Simulation summary

compound & space group & case & functional & remark & result \\
\hline
otherwise clean Ge(001)-2×1 under −3.0% in-plane strain & - & reaction BH2* → BH* + H* (decomposition of an adsorbed fragment; the group's H moves to a surface Ge atom that is two bonds from its site, and its B atom bonds to a surface Ge atom that is bonded to its site) at the two atoms of one dimer (Ge-BH2 and Ge-H), 2.41 nm² cell & rev-vdW-DF2//r2SCAN+rVV10 & r2SCAN+rVV10 missed its lab check on barriers; the surface rearranged as it relaxed & activation energy 1.53 eV; reverse barrier height E$_{b}$,rev 0.89 eV \\
gaseous MoCp2F2⁺ & - & doublet, cation of: bis(cyclopentadienyl)difluoromolybdenum & ωB97X-D3(BJ) & - & highest Hirshfeld spin population on one cyclopentadienyl ligand 0.03; Hirshfeld atomic spin population of each F 0.08 \\
gaseous HfF⁺ & - & singlet, cation of: hafnium monofluoride & PBE0-D3(BJ)//ωB97X-D3(BJ) & - & electronic energy difference (triplet minus singlet) 0.12 eV \\
disordered RuO$_{2}$ on Ru(0001) with an OH density of 3.8 nm⁻² (ruthenium native-oxide model) & - & inhibitor layer of bis(dimethylamino)dimethylsilane (bound by SiMe2(NMe2)2 + H* → SiC4H12N* + C2H7N), 1.57 nm² cell & optB88-vdW//r2SCAN+rVV10 & r2SCAN+rVV10 missed its lab check on layers' densities and losses; its electronic state is in doubt; one patch of a glass that a learned potential made & saturated surface coverage, with filling stopped when sites run out or the energy gain per further molecule is more than 1.3 eV below that of the first 2.5 molecules per nm² \\
CaCdPb & P$\bar{6}$2m, hexagonal & r2SCAN structure & r2SCAN + Boltzmann transport with a constant mean free path & this method missed its lab check & apparent carrier concentration from the magnitude of the mean Hall coefficient at 295 K 0.418 ×10²² cm⁻³; Hall mobility per nm of mean free path at 295 K 2.55 cm² V⁻¹ s⁻¹ \\
gas-phase reaction SiF$_{2}$I⁻ → SiF$_{2}$ + I⁻ & - & - & ωB97M-V//ωB97X-D3(BJ) & not checked against measurements & 0 K dissociation energy 1.00 eV \\
reaction AlH3(N(CH3)3)* → AlH3* + N(CH3)3* on Al-terminated θ-CuAl2(001) precovered with 2.2 dmap per nm² & - & 1.83 nm² cell, dmap: 1-dimethylamino-2-propoxide & RPBE//rev-vdW-DF2 & the surface itself rearranges; no saddle, and the path may rise further; the reactant is unbound in this method, so this means little; the top lies below the separated reactants or products & energy of the highest point on the proposed path relative to the adsorbed reactant -0.33 eV \\
(001) facet of SnF$_{4}$ & - & reaction Sn* + 4 F* + 3 Hhfac(g) → Sn vacancy + SnF(hfac)3(g) + 3 HF(g) at a top Sn atom (originally bonded to 6 F), 1.65 nm² cell & HSE06-D3(BJ)//r2SCAN+rVV10 & r2SCAN+rVV10 missed its lab check on which materials etch & ΔE$_{overall}$ per atom removed 3.72 eV \\
amorphous oxide with a metal composition of In:Ga:Zn = 1:4:1 & - & In atom (neighbours O at 2.05, 2.08, 2.11, 2.19 and 2.27 Å; nearest metal Ga at 2.92 Å; 3.87 Å from the defect) at an O vacancy (charge +1; the missing O was bonded to 3 Ga; nearest metals Ga at 1.8 Å, Ga at 2.0 Å, Ga at 2.2 Å, Ga at 3.1 Å and Zn at 3.1 Å) & LAK on r2SCAN geometries & not checked against measurements; a learned potential made the glass; it may ionize in a larger cell; the isotropic part lacks core polarization; this form is never the stable one in HSE06 & a$_{iso}$(¹¹⁵In) 171 MHz; weakest principal hyperfine coupling to the indium-115 nucleus 168 MHz; ¹¹⁵In HFCC (intermediate-magnitude principal component) 168 MHz; principal value of A(¹¹⁵In) with the largest magnitude 175 MHz \\
isolated neutral Cd–Xe atom pair & - & lowest electronic state found, the interaction energy over the bare nuclei's repulsion & scalar-relativistic r2SCAN & not checked against measurements & screening function of the repulsive pair potential at 0.35 Å 0.0887; screening function of the repulsive pair potential at 0.4 Å 0.0707; screening function of the repulsive pair potential at 0.45 Å 0.0577; screening function of the repulsive pair potential at 0.5 Å 0.0475; screening function of the repulsive pair potential at 0.6 Å 0.0323; screening function of the repulsive pair potential at 0.7 Å 0.0221 \\
the gas-phase reaction Y(tBu)3 → Y(tBu)2 + tBu & - & - & a collision-limit estimate on ωB97M-V//PBE0-D3(BJ) & not checked against measurements & log10(k∞,max/s⁻¹) at 200 °C -6.9; log10(k∞,max/s⁻¹) at 300 °C -2.2; log10(k∞,max/s⁻¹) at 400 °C 1.2 \\
unimolecular decomposition WO(NH$_{2}$)$_{2}$⁻ → NH$_{2}$ + WO(NH$_{2}$)⁻ in vacuum & - & - & ωB97M-V//ωB97X-D3(BJ) & not checked against measurements; a ground state's spin is unsure & 0 K dissociation energy 3.84 eV \\
hydroxylated rutile SnO$_{2}$(110) with 4.7 terminal OH and 4.7 bridging OH per nm² & - & reaction O-H* + O-GaMe2* → (O)2GaMe* + CH4 (later ligand exchange; following O-H* + GaMe3 → O-GaMe2* + CH4; the grafted Ga is bonded to one O and one OH of the surface), 1.29 nm² cell & rev-vdW-DF2//r2SCAN+rVV10 & not checked against measurements; other bonds change too; sensitive to the slab's thickness & net reaction energy to the desorbed, separated products 0.52 eV; ΔE$_{rxn}$ (adsorbed products, before desorption) 0.60 eV; energy of desorption of the gaseous product -0.08 eV \\
Pca2₁ HfO$_{2}$ with La on 3.12% and Nb on 3.12% of the cation sites & - & stress-free, one quasi-random Hf30LaNbO64 cell, uniform polarization reversal with the polar and spacer layers swapping roles & DFT-r2SCAN & not checked against measurements; another path to the same state is lower & polarization switching barrier 53.4 meV per formula unit \\
O at the Σ5 (210)[001] symmetric tilt grain boundary in fcc Ir & - & interstitial, 1.21 solute atoms per nm² & PBEsol + Landauer transport & the same calculation in r2SCAN missed its lab check on pure metals' clean boundaries; may not be converged & RA_doped − RA_clean 0.066 fΩ m²; areal resistance 0.516 fΩ m²; average reflection probability R 51.6 %; specific Landauer conductance (per unit area) 0.9992 ×10¹⁵ S/m² \\
the gas-phase reaction SbCl2(OiPr) → SbCl2 + OiPr & - & - & a collision-limit estimate on ωB97M-V//PBE0-D3(BJ) & not checked against measurements & log10(k∞,max/s⁻¹) at 200 °C -14.4; log10(k∞,max/s⁻¹) at 300 °C -8.5; log10(k∞,max/s⁻¹) at 400 °C -4.3 \\